Simulation summary

| crystal | symmetry | theory | remark | electron effective mass [electron masses] |
|---|---|---|---|---|
| Na2AgIn3S6 | C2/m | LDA | doubtful | 0.40 |